DFT results

PtTa₅ (space group #12), ε_biax = +1.5% in the (100) plane by SevenNet-0 (machine-learned potential) -> energy relative to the unstrained cell 3.031 meV/atom, mean in-plane stress, positive in tension 1.832 GPa